Simulation summary

Calculations on a Zn atom (neighbours O at 1.93, 1.98 and 2.08 Å; H at 1.60 Å; nearest metal Ga at 2.94 Å; 1.6 Å from the defect) at interstitial H (charge -1; as H on metal; nearest metals Zn at 1.6 Å, Zn at 1.7 Å, Ga at 2.7 Å, Zn at 3.1 Å and In at 3.1 Å) in low-density a-InGaZnO4 (ρ = 5.24 g/cm³) with r2SCAN ΔSCF (remark: not checked against measurements; a learned potential made the glass; usually not the lowest form at this charge; without the cell's charged background, about 0.2 eV higher per unit of positive charge) yield a Zn 2p core-level binding energy shift relative to the Zn average in the defect-free film of -0.39 eV.